Ni2ZrSn (space group Fm-3m) was studied in r²SCAN+rVV10, where its magnetization M equals 0.00 μB per atom.
orthorhombic BaNiN (space group Pnma, orthorhombic) was studied in r2SCAN meta-GGA, where its magnetization M equals 0.00 μB per atom.
orthorhombic ZrIrSb (space group Pnma, orthorhombic) was studied in r²SCAN+rVV10, where its magnetization M equals 0.00 μB per atom.
tetragonal RbIn2Cl2F5 (space group I4/mmm, tetragonal) was studied in r2SCAN meta-GGA, where its magnetization M equals 0.00 μB per atom.
monoclinic SrYAgS3 (space group C2/m, monoclinic) was studied in r²SCAN+rVV10, where its magnetization M equals 0.00 μB per atom.
L21 TmPd2In was studied in r2SCAN meta-GGA (remark: 4f moments left out), where its magnetization M equals 0.00 μB per atom.
tetragonal AgLaOS (space group P4/nmm, tetragonal) was studied in DFT (PBE), where its magnetization M equals 0.00 μB per atom.
tetragonal Sc2RuBe2 (space group P4/mbm, tetragonal) was studied in DFT-LDA, where its magnetization M equals 0.00 μB per atom.